GGA-PBEsol predicts that NbSnO4 (Cmmm) (at 3 GPa) has a longest Nb–neighbour distance in the first coordination sphere of 2.062 Å and a dilatation ΔV/V of -1.509 %.
GGA-PBE gives NbVO₄ (Cmmm, #65) (biaxially strained by +0.5% in the (100) plane) a longest Nb–neighbour distance in the first coordination sphere of 2.018 Å and a perpendicular strain ε_⊥ along the (100) normal of -0.171 %.
GGA-PBE gives NbTa₂AsO₁₀ (Pm, #6) (at a pressure of 5 GPa) a longest Nb–neighbour distance in the first coordination sphere of 2.236 Å and a dilatation ΔV/V of -2.983 %.
GGA-PBE predicts that Pb2BiNbO6 (Amm2) has a longest Nb–neighbour distance in the first coordination sphere of 1.923 Å.
GGA-PBE gives ordered Ta₀.₇₅Nb₀.₂₅C (Cmmm, #65) (+3% uniaxial strain parallel to [001]) a longest Nb–neighbour distance in the first coordination sphere of 2.272 Å and an average transverse strain of -0.713 %.
GGA-PBEsol gives Ta2Nb4AsP5 (Imm2) a longest Nb–neighbour distance in the first coordination sphere of 2.595 Å.
PBE+D3(BJ) predicts that WNbS₃Te (Pm, #6) (biaxially strained by +0.5% in the (001) plane) has a longest Nb–neighbour distance in the first coordination sphere of 2.493 Å and a perpendicular strain ε_⊥ along the (001) normal of -0.152 %.
r²SCAN gives Nb₂TaHfC₄ (Cmmm, #65) (at a pressure of 4.5 GPa) a longest Nb–neighbour distance in the first coordination sphere of 2.247 Å and a dilatation ΔV/V of -1.429 %.
GGA-PBEsol gives MoNbTi₂S₈ (C2/m, #12) (biaxially strained by -0.5% in the (100) plane) a longest Nb–neighbour distance in the first coordination sphere of 2.445 Å and a perpendicular strain ε_⊥ along the (100) normal of 0.419 %.
GGA-PBEsol gives NbWO4 (Cmmm) (-0.8% uniaxial strain along [010]) a longest Nb–neighbour distance in the first coordination sphere of 2.067 Å and an average transverse strain of 0.171 %.
GGA-PBEsol gives VMoNb₂O₈ (Pm, #6) (-1% uniaxial strain parallel to [100]) a longest Nb–neighbour distance in the first coordination sphere of 2.068 Å and an average transverse strain of 0.397 %.
r²SCAN predicts that NbTa₂HfO₈ (Imm2, #44) (biaxially strained by +0.8% in the (100) plane) has a longest Nb–neighbour distance in the first coordination sphere of 2.199 Å and a perpendicular strain ε_⊥ along the (100) normal of -0.453 %.
r²SCAN predicts that ordered Ta₀.₇₅Nb₀.₂₅NO (Cm, #8) (biaxially strained by -3% in the (100) plane) has a longest Nb–neighbour distance in the first coordination sphere of 2.273 Å and a perpendicular strain ε_⊥ along the (100) normal of 3.428 %.
r²SCAN gives ordered Ta₀.₅Nb₀.₅O₂ (Pmmm, #47) (-0.5% uniaxial strain parallel to [010]) a longest Nb–neighbour distance in the first coordination sphere of 2.100 Å and an average transverse strain of 0.117 %.
GGA-PBE gives TaNb3N4 (Pmm2) (-3% biaxial strain in the (001) plane) a longest Nb–neighbour distance in the first coordination sphere of 2.209 Å and a perpendicular strain ε_⊥ along the (001) normal of 1.994 %.
r²SCAN predicts that NbTi₂HfSi₄ (Pmmm, #47) has a longest Nb–neighbour distance in the first coordination sphere of 2.921 Å.